First-principles data

[HSE06 hybrid DFT] CrVZr2 (space group R-3m, rhombohedral), cell parameters taken from Zr2VMo: electronic density of states near the Fermi level (within about 0.4 eV) = 0.633 states/eV per atom, spin polarization near E_F = -34.89 %, highest spin magnetic moment among all atomic sites = 3.505 Bohr magnetons
[r2SCAN meta-GGA] Ge2Pb2Si (space group Cm, monoclinic): B_0 = 48 GPa